First-principles data

r2SCAN gives F4InLi in Pbcn a hole mass (along a) of 4.3 m_e and a hole mass (along c) of 16 m_e.
r2SCAN predicts that ordered Mg2Sn0.5Si0.5 in P4/mmm has a hole mass (in the ab plane) of 0.29 m_e and a hole mass (along c) of 0.36 m_e.
r²SCAN+rVV10 predicts that ordered Cs1.5K0.5CuAs in Pm has a hole mass (at 19° from a) of 1.2 m_e, a hole mass (along b) of 1.4 m_e and a hole mass (at 19° from the normal to the ab plane) of 4.2 m_e.
r2SCAN predicts that CuZnAuF6 in C2/c has a hole mass (along b) of 32 m_e and a hole mass (at 6° from [101]) of 45 m_e.